HSE06 predicts that Na$_3$TeO$_3$F$_3$ in #146 (P = 6 GPa) has a V/N of 12.3 A^3/atom.